{"formula": "C9H13NO3", "sg": "P21", "xc": "r2SCAN+rVV10", "cell volume per atom [Å3/atom]": 8.4}
{"formula": "HfZr2Ni2Rh2As4", "sg": "Pm", "xc": "r²SCAN", "avg. Bader vol. (Hf) [Å3]": 13.5, "avg. Bader vol. (Zr) [Å3]": 13.6, "avg. Bader vol. (Ni) [Å3]": 13.0, "avg. Bader vol. (Rh) [Å3]": 18.5, "avg. Bader vol. (As) [Å3]": 20.1}
{"formula": "calcium pyroniobate (Ca2Nb2O7)", "sg": "Fd-3m", "expt.": "Ca2Nb2O7 (P21): refractive index = 1.97 (single crystal, least principal value)", "xc": "r2SCAN shifted to the HSE06 gap", "refractive index n (λ → ∞)": 2.16, "high-frequency dielectric constant": 4.65, "index of refraction n for 589 nm light": 2.24, "reciprocal dispersive power": 20, "direct absorption onset at α = 1 μm⁻¹ [eV]": 3.32, "calculated offset of the absorption onset above the band gap [eV]": 0.39}
{"formula": "TaV2Fe3", "sg": "P4/mmm", "xc": "r²SCAN", "remark": "metallic, and in good metals electrons carry most of the heat", "bulk/shear modulus ratio": 1.62, "speed of longitudinal sound waves [km s⁻¹]": 5.18, "transverse sound velocity [km s⁻¹]": 3.01, "average sound speed v_avg [km s⁻¹]": 3.34, "T_Debye [K]": 421, "κL,min [W/mK]": 1.1}
{"formula": "Cu2CdGeTe2S2", "sg": "Fmm2", "xc": "r²SCAN", "germanium electric field gradient (Vzz) [×10²¹ V/m²]": -2.33, "germanium electric field gradient (EFG) asymmetry parameter": 0.92, "magnitude of e²qQ/h at the Ge site [MHz]": 11.0, "highest pure quadrupole resonance frequency of germanium [MHz]": 1.71, "tellurium electric field gradient (Vzz) [×10²¹ V/m²]": 45.8, "tellurium electric field gradient (EFG) asymmetry parameter": 0.58}
{"formula": "(C4H6O2N2)(C2H2O4)·2H2O", "sg": "P-1", "xc": "r2SCAN+rVV10", "formation energy from the elements [eV per atom]": -0.76}
{"formula": "RbBe2PuF8", "sg": "R32", "xc": "HSE", "calculated Eg^dir [eV]": 3.75}
{"formula": "palmierite-type strontium orthovanadate", "xc": "r²SCAN", "effective mass of electrons [m0]": 2.60}
{"formula": "W3Al2GeSi3", "sg": "C2", "xc": "r²SCAN", "W 5d partial density of states at the Fermi level per eV per W atom": 0.93, "Al 3p partial density of states at the Fermi level per eV per Al atom": 0.10, "Ge 4s partial density of states at the Fermi level per eV per Ge atom": 0.015, "Ge 4p partial density of states at the Fermi level per eV per Ge atom": 0.11, "Si 3p partial density of states at the Fermi level per eV per Si atom": 0.081}
{"formula": "Sn3Se4", "sg": "C2/m", "xc": "r2SCAN+rVV10", "elastic tensor component C44 [GPa]": 13.6, "elastic tensor component C55 [GPa]": 19.3, "elastic tensor component C66 [GPa]": 14.2, "elastic tensor component C15 [GPa]": 0.3, "elastic tensor component C25 [GPa]": -1.1, "elastic tensor component C35 [GPa]": 9.4}
{"formula": "MgHfSn2", "sg": "R-3m", "xc": "r²SCAN", "cell volume per atom [Å3/atom]": 22.7}
{"formula": "BaAg4Cu3F12", "sg": "Im-3", "xc": "r2SCAN+U", "μ_Cu [μ_B]": 0.75, "μ_F [μ_B]": 0.06}
{"formula": "Nb2MoRu5B2", "sg": "P4/mbm", "xc": "r²SCAN", "formation energy from the elements [eV per atom]": -0.42}
{"formula": "Ag3Cu2F7", "sg": "I4/mmm", "xc": "r²SCAN", "volume scaling exponent of the magnetic moment": 0.16, "K [GPa]": 83.9}
{"formula": "Ni2FeSi", "sg": "P4/mmm", "xc": "r²SCAN", "closest Fe–Si contact distance [Å]": 2.48, "shortest Ni–Ni distance [Å]": 2.48}
{"formula": "BaNb2O6", "sg": "Pbam", "xc": "r²SCAN", "mh* (∥ c) [m0]": 1.1, "mh* along b [m0]": 4.0, "hole effective mass along a [m0]": 7.4}
{"formula": "C18H16BrN", "sg": "P-1", "xc": "r2SCAN+rVV10", "ΔE(VB1–VB2) [eV]": 0.08}
{"formula": "Y2AuIn", "sg": "Amm2", "xc": "r²SCAN", "compression modulus [GPa]": 74}
{"formula": "C15H19CuN3O2", "sg": "P-1", "xc": "r2SCAN+rVV10", "copper electric field gradient (Vzz) [×10²¹ V/m²]": -0.53, "copper electric field gradient (EFG) asymmetry parameter": 0.41, "magnitude of e²qQ/h at the Cu site [MHz]": 2.84, "highest pure quadrupole resonance frequency of copper [MHz]": 1.46}
{"formula": "KTl2UI6", "sg": "R3", "xc": "r2SCAN+U", "distance to the convex hull [meV per atom]": 28, "mass per unit volume [g/cm³]": 4.90}
{"formula": "Ti4C2BiAs", "sg": "P-6m2", "xc": "r²SCAN", "lightness (L*)": 74, "redness (a*)": 4, "b*": 4, "chroma C*": 6}
{"formula": "sulvanite copper niobium sulfide", "sg": "P-43m", "xc": "r²SCAN", "bandgap pressure coefficient αP [meV/GPa]": -1.9, "calculated volume deformation potential of the band gap aV [eV]": 0.08, "calculated direct-gap volume deformation potential aV [eV]": -0.05, "K [GPa]": 43.1}
{"formula": "Pt6ZnSb", "sg": "P4/mmm", "xc": "r²SCAN", "cell volume per atom [Å3/atom]": 15.6}
{"formula": "Ca2GaSnN", "sg": "P21/m", "xc": "r²SCAN", "lightness (L*)": 68, "redness (a*)": 0.00, "b*": -3, "chroma C*": 3}
{"formula": "La2PdP2", "sg": "P63/mmc", "xc": "r²SCAN", "intraband plasma frequency [eV]": 1.43, "square root of the mean-square Fermi velocity [×10⁵ m/s]": 2.94, "figure of merit ρ0λ [×10⁻¹⁶ Ω m²]": 78.0, "smallest principal plasma frequency [eV]": 0.82, "maximum plasma energy ħω_p [eV]": 1.65, "best-axis ρλ [×10⁻¹⁶ Ω m²]": 61.4}
{"formula": "In2ZrF11", "sg": "Ibam", "xc": "r²SCAN", "NV (300 K) [cm⁻³]": 3.4e+20, "spacing between the uppermost valence band and the next one of like spin [eV]": 0.00, "separation of the valence-band edges of the two spin channels [eV]": 0.04}
{"formula": "Sc2Cr2O7", "sg": "C2/m", "xc": "r2SCAN+U", "elastic tensor component C11 [GPa]": 297, "elastic tensor component C12 [GPa]": 120, "elastic tensor component C13 [GPa]": 112, "elastic tensor component C22 [GPa]": 204, "elastic tensor component C23 [GPa]": 122, "elastic tensor component C33 [GPa]": 223}
{"formula": "Sc4CBiSb", "sg": "Cmcm", "xc": "r²SCAN", "bismuth 6p occupation number per atom": 4.0, "occupied Bi 6p band center relative to the Fermi level [eV]": -3.34, "antimony 5s occupation number per atom": 1.6, "occupied Sb 5s band center relative to the Fermi level [eV]": -10.17, "antimony 5p occupation number per atom": 4.1, "occupied Sb 5p band center relative to the Fermi level [eV]": -3.41}
{"formula": "α-cesium pentaborate", "xc": "r²SCAN", "electron DOS mass mde [m0]": 0.55, "effective density of states for electrons at T = 300 K [cm⁻³]": 1e+19, "energy of the next conduction band above the lowest one [eV]": 0.47, "hole effective mass [m0]": 8.5, "DOS effective mass m*_DOS (holes) [m0]": 10, "NV (300 K) [cm⁻³]": 8.2e+20}
{"formula": "KLiMoO4", "sg": "Cc", "xc": "r²SCAN", "effective mass of electrons [m0]": 10.00}
{"formula": "ZrNiAl2", "sg": "Cmcm", "xc": "r²SCAN", "unscreened Drude plasma energy [eV]": 3.44, "unscreened plasma energy (minimum over polarisation directions) [eV]": 3.20, "lowest plasmon frequency [eV]": 17.05, "−Re(ε)/Im(ε) at a wavelength of 633 nm": 0.00, "opaque-surface solar absorptance α_sol [%]": 46, "visible light transmission (VLT) through a 10 nm film [%]": 24}
{"formula": "Ba2ScCl7", "sg": "P21", "xc": "r2SCAN+rVV10", "rigidity modulus [GPa]": 10.4, "E [GPa]": 27.7, "negative ratio of transverse to axial strain": 0.34, "mass per unit volume [g/cm³]": 3.43, "K [GPa]": 27.4, "universal elastic anisotropy index": 0.66}